According to DFT-r2SCAN, Th2Cu2Sn (P4/mbm) has a volume of 22.8 Å³/atom.
According to DFT-HSE06, orthorhombic CdSr2O3 (Cmcm) has a computed least direct gap of 3.48 eV, a computed band gap with spin-orbit coupling of 3.00 eV, a density of 5.04 g/cm³ and an energy above competing phases of 45 meV/atom.
According to DFT-r2SCAN, tetragonal Ag2BaTlTe4 (1 1 8) (I4mm) has a surface energy of 0.31 J/m2.
According to r2SCAN+rVV10, monoclinic Hf3ScS6 (C2/m) has an energy of formation of -1.90 eV/atom.
At the DFT-r2SCAN level, the (130) surface of La3Ni2Si3 (Cmcm) (no spin) shows a work function of 3.13 eV.
According to DFT-r2SCAN, an interstitial aluminum atom (Al_i) in Ruddlesden–Popper Zr2Ba3O7 has a volume that one added Al atom takes up of 23.2 Å³ and a change of the cell's net moment with one Al atom added of 0.00 μB.
At the r2SCAN+U level, triclinic HgZn8Fe3P8O32 (P-1) (remark: the magnetic order is undecided) shows a largest atomic moment of 3.56 μB, a magnetisation of 0.22 T and a lead of parallel spins over the best other order of 0.0 meV per magnetic atom.
At the DFT-r2SCAN level, tetragonal PdZr4Si (3 3 2) (P4/mcc) shows a surface energy of 1.90 J/m2.
According to r2SCAN+rVV10, the (001) surface of Ag2CdZn (P4/mmm) has a work function of 4.01 eV.
According to DFT-r2SCAN, monoclinic Co2Fe5 (C2/m) has a density of 8.21 g/cm³, an energy above competing phases of 2 meV/atom, a cohesive energy of 4.83 eV/atom and a states at Fermi level of 0.34 per eV per atom.
According to DFT-r2SCAN, orthorhombic barium orthosilicate (face: (1 0 0)) has a share of the equilibrium shape on {100} of 1 %.
According to DFT-r2SCAN, Na2Ca3Cl8 (R-3m) has a volume of 28.4 Å³/atom.